We ran r2SCAN on tetragonal CsOsIrP2 (cesium osmium iridium phosphide) [I-4m2, tetragonal] and found that its electrons per atom (filled shells, Cs 5p) is 6.0, its band centre from the Fermi level (filled shells, Cs 5p) is -9.47 eV, its electrons per atom (filled shells, Os 5d) is 7.2, its band centre from the Fermi level (filled shells, Os 5d) is -2.95 eV, its electrons per atom (filled shells, Ir 5d) is 8.1 and its band centre from the Fermi level (filled shells, Ir 5d) is -3.54 eV.
When tetragonal La2Zn4Ga3Si (lanthanum zinc gallium silicide) [P-4m2, tetragonal] is calculated with r2SCAN, the electrons per atom (filled shells, La 5d) is 2.4, the band centre from the Fermi level (filled shells, La 5d) is -2.52 eV, the electrons per atom (filled shells, La 4f) is 0.2, the band centre from the Fermi level (filled shells, La 4f) is -1.64 eV, the electrons per atom (filled shells, Zn 3d) is 9.9 and the band centre from the Fermi level (filled shells, Zn 3d) is -7.67 eV.
We ran r2SCAN on Bi2CuSnS5 [Cmc21] and found that its electrons per atom (filled shells, Bi 6s) is 1.9, its band centre from the Fermi level (filled shells, Bi 6s) is -11.13 eV, its electrons per atom (filled shells, Bi 6p) is 2.2, its electrons per atom (filled shells, Cu 3d) is 9.7, its band centre from the Fermi level (filled shells, Cu 3d) is -2.17 eV and its electrons per atom (filled shells, Sn 5s) is 1.6.
When trigonal SrLaAg2Ge2 (strontium lanthanum silver germanide) [P-3m1, trigonal] is calculated with r2SCAN, the electrons per atom (filled shells, La 5d) is 2.0, the band centre from the Fermi level (filled shells, La 5d) is -2.12 eV, the electrons per atom (filled shells, La 4f) is 0.2, the band centre from the Fermi level (filled shells, La 4f) is -1.14 eV, the electrons per atom (filled shells, Ag 4d) is 9.8 and the band centre from the Fermi level (filled shells, Ag 4d) is -4.91 eV.
We ran r2SCAN on monoclinic Li2Cd2TeO6 [C2/m, monoclinic] and found that its electrons per atom (filled shells, Cd 4d) is 9.9, its band centre from the valence band top (filled shells, Cd 4d) is -6.52 eV, its electrons per atom (filled shells, Te 5s) is 0.7, its band centre from the valence band top (filled shells, Te 5s) is -9.15 eV, its electrons per atom (filled shells, Te 5p) is 1.3 and its band centre from the valence band top (filled shells, Te 5p) is -4.93 eV.
We ran r2SCAN on cubic K4MgU3O12 (potassium magnesium uranium oxide) [Im-3m, cubic] and found that its electrons per atom (filled shells, O 2p) is 4.7 and its band centre from the valence band top (filled shells, O 2p) is -1.78 eV.
When hexagonal Ti2PtAs2 (titanium platinum arsenide) [P63/mmc, hexagonal] is calculated with r2SCAN, the electrons per atom (filled shells, As 4p) is 3.8 and the band centre from the Fermi level (filled shells, As 4p) is -4.52 eV.
We ran r2SCAN on schaurteite (Ca3Ge(SO4)2(OH)6·3H2O) and found that its electrons per atom (filled shells, S 3p) is 1.2, its band centre from the valence band top (filled shells, S 3p) is -5.90 eV, its electrons per atom (filled shells, O 2p) is 5.0 and its band centre from the valence band top (filled shells, O 2p) is -2.77 eV.